Computed values

HSE06+D3(BJ)//r2SCAN+rVV10 gives In4 on S-deficient monolayer MoS₂ (freestanding, one S vacancy per 16 top S sites) (prior to any reaction with the substrate) (remark: the same calculation in r2SCAN+rVV10 missed its lab check; the flat form isn't level) an energy of the heaped or upright form less the flat-lying form of 0.52 eV.
r2SCAN+rVV10 predicts that Ir_4 cluster on α-cristobalite SiO₂(101) functionalized with F at 4.9 per nm² (prior to any reaction with the substrate) (remark: this method missed its lab check; rests on an intact structure that is metastable against reacting with the surface; the flat form isn't level) has an energy of the heaped or upright form less the flat-lying form of -1.40 eV.
rev-vdW-DF2 gives a 6-atom Mo cluster on graphene (unreacted with the surface) (remark: the same calculation in r2SCAN+rVV10 missed its lab check) an energy of the heaped or upright form less the flat-lying form of -2.11 eV.
HSE06+D3(BJ)//r2SCAN+rVV10 gives a 4-atom Cu cluster adsorbed on H-passivated Si(100)-2×1, one H bonded to every dimer atom (prior to any reaction with the substrate) (remark: the same calculation in r2SCAN+rVV10 missed its lab check; an atom lies within the surface; rests on an intact structure that is metastable against reacting with the surface; the flat form isn't level) an energy of the heaped or upright form less the flat-lying form of 0.13 eV.
RPBE predicts that Al cluster with 5 atoms on Rh(111) (prior to any reaction with the substrate) (remark: the same calculation in r2SCAN+rVV10 missed its lab check; a larger cell may hold a lower, longer shape) has an energy of the heaped or upright form less the flat-lying form of 1.69 eV.
PBEsol gives a 5-atom Sn cluster on bare α-Al2O3(0001) (unreacted with the surface) (remark: the same calculation in r2SCAN+rVV10 missed its lab check; the flat form isn't level) an energy of the heaped or upright form less the flat-lying form of 0.06 eV.
r2SCAN+rVV10 predicts that a 6-atom Cu cluster on bare θ-TaN(0001), ending in Ta (unreacted with the surface) (remark: this method missed its lab check; a larger cell may hold a lower, longer shape; the program warned about an electronic state; the slab's magnetism may be an artefact) has an energy of the heaped or upright form less the flat-lying form of 1.47 eV.
rev-vdW-DF2 predicts that the Ti_n cluster (n = 5) adsorbed on a 1T-phase HfS₂ monolayer (prior to any reaction with the substrate) (remark: the same calculation in r2SCAN+rVV10 missed its lab check) has an energy of the heaped or upright form less the flat-lying form of 0.10 eV.
rev-vdW-DF2 predicts that a 4-atom Rh cluster on monolayer h-BN (unreacted with the surface) (remark: the same calculation in r2SCAN+rVV10 missed its lab check) has an energy of the heaped or upright form less the flat-lying form of -1.32 eV.
r2SCAN+rVV10 predicts that the clean α-MoO₃(010) surface with an adsorbed Ru_4 cluster (prior to any reaction with the substrate) (remark: this method missed its lab check; an atom lies within the surface) has an energy of the heaped or upright form less the flat-lying form of 0.94 eV.
rev-vdW-DF2 gives a 4-atom tungsten nucleus on the clean MgO(100) surface (prior to any reaction with the substrate) (remark: the same calculation in r2SCAN+rVV10 missed its lab check; the flat form isn't level) an energy of the heaped or upright form less the flat-lying form of 0.21 eV.
HSE06+D3(BJ)//r2SCAN+rVV10 gives a 6-atom zinc nucleus on the clean AlN(10-10) surface (prior to any reaction with the substrate) (remark: the same calculation in r2SCAN+rVV10 missed its lab check; a larger cell may hold a lower, longer shape) an energy of the heaped or upright form less the flat-lying form of 0.08 eV.
PBEsol predicts that a 5-atom W cluster on TiN(111), with a full layer of F in the places of the next N (unreacted with the surface) (remark: the same calculation in r2SCAN+rVV10 missed its lab check; a larger cell may hold a lower, longer shape; rests on an intact structure that is metastable against reacting with the surface; an idealized termination) has an energy of the heaped or upright form less the flat-lying form of -3.91 eV.
PBEsol gives a 5-atom Al cluster on bare β-Mo2N(001) (unreacted with the surface) (remark: the same calculation in r2SCAN+rVV10 missed its lab check) an energy of the heaped or upright form less the flat-lying form of 1.10 eV.
r2SCAN+rVV10 predicts that a 4-atom Pd cluster on the bare m-HfO₂(-111) surface (prior to any reaction with the substrate) (remark: this method missed its lab check) has an energy of the heaped or upright form less the flat-lying form of -0.48 eV.
RPBE gives a 3-atom ruthenium nucleus on the clean TaC(100) surface (prior to any reaction with the substrate) (remark: the same calculation in r2SCAN+rVV10 missed its lab check) an energy of the heaped or upright form less the flat-lying form of 1.65 eV.